adlayer of Cp on Al-terminated NiAl(100), surface cell area 1.0 nm² by RPBE//rev-vdW-DF2 (remark: not checked against measurements; a forced packing, past saturation) → mean formation energy per adsorbate (5.0 per nm², against CH4(g) and H2(g)) 6.90 eV, mean formation energy per adsorbate (6.0 per nm², against CH4(g) and H2(g)) 7.50 eV
CN(ads) on Ir(100), surface cell area 1.19 nm² by rev-vdW-DF2 (remark: lies above a mixture of thinner and denser layers in rev-vdW-DF2) → mean formation energy per adsorbate (10.9 per nm², against CH4(g), NH3(g) and H2(g)) 2.65 eV
Ni₂Al₃(10-11)-Al surface carrying an atomic H adlayer, surface cell area 1.21 nm² by optB88-vdW//rev-vdW-DF2 (remark: not checked against measurements; the surface itself rearranges; at best metastable in rev-vdW-DF2) → mean formation energy per adsorbate (24.0 per nm², against H2(g)) -0.03 eV
adlayer of MeCp on Si-terminated HfSi(210) (axes b < c < a), surface cell area 2.14 nm² by rev-vdW-DF2 (remark: not checked against measurements) → mean formation energy per adsorbate (3.3 per nm², against CH4(g) and H2(g)) 5.36 eV
atomic iodine adsorbed on ZrAl₃(110) (D0_23 structure, Al termination), surface cell area 1.47 nm² by RPBE//rev-vdW-DF2 (remark: not checked against measurements; the surface itself rearranges; at best metastable in rev-vdW-DF2; may be far too high, as forms that rebuild the surface were set aside) → mean formation energy per adsorbate (7.5 per nm², against I2(g)) -0.89 eV
adlayer of CN on Al/Cu-terminated η2-CuAl(001) (axes b < c < a), surface cell area 1.23 nm² by r2SCAN+rVV10//rev-vdW-DF2 (remark: not checked against measurements) → mean formation energy per adsorbate (0.8 per nm², against CH4(g), NH3(g) and H2(g)) 2.21 eV, mean formation energy per adsorbate (4.1 per nm², against CH4(g), NH3(g) and H2(g)) 2.35 eV